{"formula": "AsGaO4", "sg": "P2_1/c", "lab value": "AsGaO4 (P3121): formation enthalpy -240.6 kcal/mol (298 K)", "xc": "vdW-DF-cx", "remark": "doubtful: it includes the strain energy of another functional's geometry", "formation energy [eV per atom]": -1.40}
{"formula": "GeS4Sb2", "sg": "R3m", "xc": "DFT-LDA", "remark": "doubtful: it includes the strain energy of another functional's geometry", "formation energy [eV per atom]": -0.37}